InGaZnO4 quenched into the amorphous state at 3 K ps⁻¹, O atom (neighbours Zn at 1.97 Å (which has 4 O), In at 2.07 Å (5 O), In at 2.09 Å (5 O); 2.4 Å from the defect) at an O vacancy (charge +1; the missing O was bonded to 2 In, 1 Ga and 1 Zn; nearest metals Ga at 1.5 Å, Zn at 2.0 Å, In at 2.1 Å, In at 2.6 Å and Zn at 3.3 Å)
functional: LAK on r2SCAN geometries
remark: not checked against measurements; a learned potential made the glass; this form is never the stable one in HSE06
¹⁷O a_iso: -34.0 MHz
¹⁷O hyperfine tensor eigenvalue closest to zero: -27.6 MHz
intermediate-magnitude principal value of the ¹⁷O hyperfine tensor: -27.8 MHz
principal ¹⁷O hyperfine coupling constant of largest magnitude: -46.7 MHz